- KRb3Mg4Bi4 intermetallic (space group No. 107): SCAN energy of mixing from RbMgBi and KMgBi in the P4/nmm structure 1.335 meV/atom
- KRbMg2Bi2 (space group P4mm): SCAN energy of mixing from RbMgBi and KMgBi in the P4/nmm structure 2.242 meV/atom